DFT results

Formula & Case & Method & Remark & ⁶⁹Ga isotropic hyperfine coupling [MHz] & b(⁶⁹Ga) (axial hf term, A∥ = a + 2b) [MHz] \\
\hline
monoclinic Ga$_2$O$_3$ & calcium replacing gallium ($\mathrm{Ca_{Ga}}$), charge 0, spin 1/2, on the Ga site with 6 O at a mean 2.00 Å, about C1 symmetry, nucleus: Ga with 6 O at 1.94 to 2.08 Å, 4.41 Å from the atom with the most spin & PBEsol on HSE06 geometries & the isotropic part lacks core polarization & -10.1 & 0.72 \\
wurtzite GaN & lithium replacing gallium complexed with aluminum replacing gallium ($\mathrm{Li_{Ga}}$–$\mathrm{Al_{Ga}}$), charge -1, spin 1/2, about C1 symmetry, nucleus: Ga with 4 N at 1.93 to 1.96 Å, 1.94 Å from the atom with the most spin, the higher in isotropic coupling's size of 2 such & DD-PBE0 on HSE06 geometries & the isotropic part lacks core polarization & -88.6 & 0.57 \\
zinc-blende GaAs & selenium replacing arsenic complexed with nitrogen replacing arsenic ($\mathrm{Se_{As}}$–$\mathrm{N_{As}}$), charge 0, spin 1/2, about Cs symmetry, nucleus: Ga with 4 As at 2.45 to 2.47 Å, 7.61 Å from the atom with the most spin, mean of 2 alike & DD-PBE0 on HSE06 geometries & this charge is never the stable one; the cell is far too small for this state; rough, as it's sensitive to the k-mesh; the isotropic part lacks core polarization & 150 & 2.02 \\